Computed values

Within PBE, alpha-titanium sesquioxide (0001) (thickness t = 4.6 Å) is found to have a density of states within about 0.2 eV of the Fermi energy of 0.628 states/eV per atom.